Computed values

ZrTiO4 [P2/c], +2.4% biaxial strain in the (001) plane
functional: PBEsol
first-shell Zr bond distance (max.): 2.115 angstrom
εzz (z normal to the (001) plane): -3.205 %

ZrTi2O6 [C2], +1.5% biaxial strain in the (100) plane
functional: PBEsol
first-shell Zr bond distance (max.): 1.956 angstrom

orthorhombic ZrHf7Si8 [No. 47], at 16 GPa
functional: r2SCAN
first-shell Zr bond distance (max.): 2.898 angstrom
volume change: -11.46 %

orthorhombic HfZrNb2N4 [No. 47]
functional: PBE
first-shell Zr bond distance (max.): 2.273 angstrom

monoclinic Hf2ZrS2Se4 [No. 8], at 8 GPa
functional: r²SCAN+D3(BJ)
first-shell Zr bond distance (max.): 2.661 angstrom
volume change: -13.64 %

tetragonal HfZrNbN3 [No. 107], +3% biaxial strain in the (001) plane
functional: PBEsol
remark: doubtful
first-shell Zr bond distance (max.): 2.306 angstrom

orthorhombic Pb2ZrHfO6 [No. 25], +1% biaxial strain in the (001) plane
functional: r2SCAN
first-shell Zr bond distance (max.): 2.208 angstrom
εzz (z normal to the (001) plane): -0.892 %

orthorhombic Ni4HfZrSi4 [No. 65], -0.5% uniaxial strain along [010]
functional: PBEsol
first-shell Zr bond distance (max.): 3.034 angstrom
mean ε_trans: 0.199 %